At the r2SCAN meta-GGA level, Al₅Ag₃Ba₂ [Ibam, No. 72] shows a states at the Fermi level of 0.46 per eV per atom. At the r²SCAN+rVV10 shifted to the HSE06 gap level, In₂HgNa₂Br₆ [C2/m, No. 12] shows a refractive index at 589 nm (along b) of 2.02, a refractive index at 589 nm (at 13° from a) of 2.07 and a refractive index at 589 nm (at 17° from c) of 2.10.